DFT results

Q: What does PET-MAD-S 1.6 (machine-learned potential) give for orthorhombic Pd2SnSi in Pmn2_1, orthorhombic?
A: The isotropic shear modulus μ (Hill approximation) is 46.69 GPa, the Young's modulus (Voigt–Reuss–Hill average) is 123.2 GPa, the ν_H is 0.319, the longitudinal sound velocity v_l (polycrystalline) is 4.483 km/s, the S-wave velocity of the polycrystalline material is 2.312 km/s and the Debye temperature (elastic) is 299.2 K.

Q: What does r2SCAN+rVV10 give for orthorhombic Cd3SeTe2 in Imm2, orthorhombic?
A: The hole effective mass (harmonic mean over directions) is 0.211 mₑ.